First-principles data

SnIn2Rh2(100) surface (space group #127), 3.5 Å thick by r2SCAN+SOC -> work function 4.22 eV
HfW2TiO8 (space group Cmm2), H substituting for O (site 1 of 4), 12.5% H by BLYP -> density of states within about 0.4 eV of the Fermi level 0.399 states/eV per atom
HfTa7C8 (space group P2/m), neutral Hf-on-Ta antisite (site 1 of 5), 32-atom cell, from the pure elements by OFR2 (remark: doubtful: it includes the strain energy of another functional's geometry) -> formation energy -1.09 eV
PdCu4Sb (space group F-43m), neutral Cu vacancy, 24-atom cell, from the pure elements by SevenNet-0 (machine-learned potential) -> formation energy 0.17 eV
Hf2GaC (space group P63/mmc), Zn substituting for Ga, 1 in 8 by optB88-vdW -> density of states within about 0.4 eV of the Fermi level 0.374 states/eV per atom
Fe2Co3Sb4 (space group Cm) by SevenNet-l3i5 (machine-learned potential) -> formation energy -0.09 eV/atom
Pt2Ti2S3Se5 (space group #6) by GFN1-xTB (tight binding) -> density of states within about 0.4 eV of the Fermi level 0.962 states/eV per atom
Cd5S3Se2 (space group #5), neutral Cd-site vacancy (V_{Cd}) (site 3 of 3), 30-site supercell by DFT-HSE06 (remark: doubtful: the moment doesn't fit the electron count, so bands are partly filled on this k-mesh) -> calculated widest gap near the Fermi level 1.509 eV, calculated gap between filled and empty levels 0.000 eV, net spin moment of the cell 1.751 μB, largest spin moment on one atom 0.490 μB
VCoPt14 (space group P4/mmm), neutral Co-on-Pt antisite (site 3 of 5), 32-atom cell by DFT-PBEsol -> density of states within about 0.4 eV of the Fermi level 1.262 states/eV per atom, spin polarisation near the Fermi level -14.89 %, largest spin moment on one atom 2.032 μB
IrBa2O3(010) surface (space group #71), 8.0 Å thick by DFT-r2SCAN -> surface energy 1.04 J/m2
Sc2BiSe (space group R3m), neutral Sc vacancy (site 2 of 2), 28-atom cell by DFT-r2SCAN -> mean outward shift of the defect site's first shell of neighbours 0.020 Å, largest shift of a host atom 0.076 Å
SnNi6Hf (space group #123), neutral antisite Sn on the Hf sublattice (Sn_{Hf}), supercell size: 32 atoms, reference: pure elements by DFT-HSE06 (remark: doubtful: it includes the strain energy of another functional's geometry) -> formation energy 1.41 eV
Al2PdPt8(001) surface (space group #12), 11.9 Å thick by vdW-DF3-opt2 (remark: doubtful: it includes the strain energy of another functional's geometry) -> surface energy 2.12 J/m2
Ag3Te (space group #221), Ag-site Au (Au_{Ag}), 1 out of 24 by DFT-HSE06 -> substitution energy 0.22 eV
Fe3Co2Ni2 (space group R3m), (11-20) surface, 4.9 Å film by DFT-PBEsol -> density of states within about 0.2 eV of the Fermi level 1.184 states/eV per atom, spin polarisation near the Fermi level -63.33 %, largest spin moment on one atom 2.932 μB
SnPb3S3Se (space group #160), neutral antisite Pb on the Se sublattice (Pb_{Se}), 32-site supercell by DFT-HSE06 (remark: doubtful: the moment doesn't fit the electron count, so bands are partly filled on this k-mesh) -> calculated gap between filled and empty levels 0.000 eV, net spin moment of the cell 1.25 μB, largest spin moment on one atom 0.377 μB
YbZn2As2 (space group P-3m1), neutral As vacancy, 30-atom cell, from the pure elements by DFT-r2SCAN (remark: doubtful) -> formation energy 2.75 eV
Ni5Pt2Rh (space group #139) by AM05 -> magnetic moment 0.53 μB/atom
Ti3Zr2Ge4(010) surface (space group #14), 13.8 Å thick by DFT-PBEsol -> surface energy 2.30 J/m2
SnSi3 (space group #156), neutral Si self-interstitial (Si_{i}), Si-rich limit, 48-atom supercell by DFT-PBEsol -> formation energy 1.62 eV
SrBa2S3(001) surface (space group #71), 13.2 Å thick by DFT-PBEsol -> calculated smallest direct gap 2.004 eV
Pd6Au5Al (space group Immm) by DFT-r2SCAN -> density of states within about 0.4 eV of the Fermi level 0.351 states/eV per atom
HgP2(11-20) surface (space group #8), 6.7 Å thick by DFT-HSE06 (remark: doubtful: it includes the strain energy of another functional's geometry) -> surface energy 0.36 J/m2
SnAu3Sc4 (space group #166), Sn-site Ge (Ge_{Sn}), 1 out of 4 by DFT-HSE06 -> substitution energy -0.33 eV